{"formula": "the gas-phase reaction Pt(CH3)3Cp → Pt(CH3)Cp + C2H6", "xc": "rev-vdW-DF2//PBE0-D3(BJ)", "remark": "not checked against measurements; a ground state's spin is unsure", "reaction enthalpy at 298 K [kJ mol⁻¹]": 85.7}
{"formula": "gas-phase reaction SiMe3(iPr) → SiHMe3 + propene", "xc": "ωB97M-V//PBE0-D3(BJ)", "remark": "not checked against measurements", "reaction enthalpy at 298 K [kJ mol⁻¹]": 115.1, "Gibbs free energy of reaction at 298 K and 1 bar [kJ mol⁻¹]": 66, "Gibbs free energy of reaction at 500 K and 1 bar [kJ mol⁻¹]": 31, "Gibbs free energy of reaction at 700 K and 1 bar [kJ mol⁻¹]": -2}
{"formula": "the gas-phase reaction MoOF4 + SiH(NH2)3 → MoH(O)F3 + SiF(NH2)3", "case": "second reactant: a molecular model of a hydride on nitride; surface modeled: silicon nitride", "xc": "PBE0-D3(BJ)//ωB97X-D3(BJ)", "remark": "not checked against measurements", "enthalpy of reaction at 298 K [kJ mol⁻¹]": -51.6}
{"formula": "gas-phase ligand exchange Mo(N(CH3)2)4 + BH3 → MoH(N(CH3)2)3 + BH2N(CH3)2", "xc": "PW6B95-D3(BJ)//ωB97X-D3(BJ)", "remark": "not checked against measurements", "enthalpy of reaction at 298 K [kJ mol⁻¹]": -86.9}
{"formula": "gas-phase reaction InEtCl2 → InHCl2 + C2H4", "xc": "r2SCAN-D4//PBE0-D3(BJ)", "remark": "not checked against measurements", "reaction enthalpy at 298 K [kJ mol⁻¹]": 119.5}
{"formula": "gas-phase reaction CHCCHCO → CHCCH + CO", "xc": "r2SCAN-D4//PBE0-D3(BJ)", "remark": "not checked against measurements", "reaction enthalpy at 298 K [kJ mol⁻¹]": 222.8}
{"formula": "gas-phase ligand exchange Pt(CH3)2(cod) + AlH3 → PtH(CH3)(cod) + AlH2(CH3)", "case": "cod: 1,5-cyclooctadiene", "xc": "r2SCAN-D4//ωB97X-D3(BJ)", "remark": "not checked against measurements", "enthalpy of reaction at 298 K [kJ mol⁻¹]": -41.1}
{"formula": "gas-phase reaction IrHF4 → IrF3 + HF", "xc": "ωB97M(2)//PBE0-D3(BJ)", "remark": "not checked against measurements; spin-orbit coupling is treated only roughly; a ground state's spin is unsure", "reaction enthalpy at 298 K [kJ mol⁻¹]": 29.5}